Computed values

Q: What does r2SCAN give for Li$_{4}$SrBi$_{2}$ (11-20) in R-3m (11.9-Å-thick slab)?
A: The electron affinity is 3.00 eV.

Task: estimate the PBEsol result for the (100) surface of HgZnSe2 in Pna21 (3.6 Å film).
Answer: electron affinity 4.09 eV